Calculated properties

Crystal; Space group; Case; Functional; Remark; Result
Na2Mg2PAs; P4mm; -; PET-MAD-S 1.6 (machine-learned potential); -; "C44 26.06 GPa; VRH Poisson's ratio 0.202; longitudinal wave velocity of the polycrystalline aggregate 5.612 km/s; polycrystalline transverse sound velocity 3.429 km/s; elastic-constant Debye temperature T_D 402.6 K"
antifluorite sodium selenide; -; -; PBEsol; -; highest Γ-point phonon frequency of the simulation cell 226.7 cm-1
B2NP; I-42d; -; LAK; -; E_f -0.43 eV per atom
SnTaTi2; No. 63; -; AM05; -; density of electronic states g(E) within roughly 0.2 eV on either side of the Fermi level 0.869 states/eV per atom
Al4AsTe3; No. 139; -; SevenNet-0 (machine-learned potential); -; atomic volume 23.9 Å³/atom
AuCsMnTe2; No. 67; -; r²SCAN; not the ground state; maximum local spin moment 4.545 μ_B
LiH (lithium hydride); No. 160; under biaxial strain of -4.5% in the (0001) plane; TPSSh; -; computed electronic band gap 4.33 eV
Ag4CuSi; No. 123; -; PET-OMat-S (machine-learned potential); -; "C44 20.11 GPa; VRH Poisson's ratio 0.398; longitudinal wave velocity of the polycrystalline aggregate 3.672 km/s; polycrystalline transverse sound velocity 1.514 km/s; elastic-constant Debye temperature T_D 193.0 K"
As2B3GaSb2; No. 8; uniaxial strain ∥ [010]: -2%; PET-OMAD-S (machine-learned potential); -; atomic volume 17.5 Å³/atom
Sc4As3Se; Cmmm; on the lattice of Sc4As3S; PBEsol; -; density of electronic states g(E) within roughly 0.2 eV on either side of the Fermi level 0.230 states/eV per atom
CaSbSc; No. 129; -; PBEsol; -; frequency of the lowest Γ-point optical mode (negative values denote imaginary frequencies) 83.64 cm-1
KNaTeBr6; P312; -0.5% uniaxial strain along [11-20]; r²SCAN; -; "lattice constant c 7.029 Å; volumetric mass density 3.375 g/cm³; ⟨d_NN⟩ 2.815 Å; smallest first-neighbour distance of bromine 2.728 Å; maximum first-shell Br–neighbour separation r_max 3.307 Å; mean lateral strain ε_lat 0.211 %"